Compound; Space group; Case; Theory; Computed band gap E_g [eV]
W2Nb2VCr3C6; Pm; -; DFT-PBEsol; 0.00
Fe2CuAl3; -; (110) film, about 8 Å thick; DFT-HSE06; 0.00